InB4P5 in Cm; SG4; density of states within about 0.4 eV of the Fermi level 0.089 states/eV per atom
Pt$_{3}$S$_{3}$Se$_{7}$Sn$_{2}$ in P3m1, trigonal; DFT-r2SCAN; density of states within about 0.4 eV of the Fermi level 0.115 states/eV per atom
Cd$_{2}$MgS$_{3}$ in P3m1, trigonal, N-for-S substitution (site 1 of 6), substitution level 1/18; TASK (remark: doubtful: the moment doesn't fit the electron count, so bands are partly filled on this k-mesh); net spin moment of the cell 0.872 μB; largest spin moment on one atom 0.277 μB
fluorite-type AuIn$_{2}$, Hf-for-In substitution, with 12.5% hafnium; DFT (LDA); density of states within about 0.4 eV of the Fermi level 0.402 states/eV per atom
LaAuO in R-3m; vdW-DF2 (remark: doubtful: it includes the strain energy of another functional's geometry); energy of formation -2.39 eV per atom
In$_{2}$O$_{5}$Sn (001) surface in Cmcm, orthorhombic, thickness t = 10.5 Å; DFT-HSE06; surface energy 1.12 J/m²
InPdSr (001) surface in Pnma, orthorhombic, thickness t = 16.9 Å; DFT-HSE06; density of states within about 0.2 eV of the Fermi level 0.491 states/eV per atom
Ga$_{4}$Ir$_{3}$PdY$_{2}$ in C222, orthorhombic; DFT-PBEsol; density of states within about 0.4 eV of the Fermi level 0.540 states/eV per atom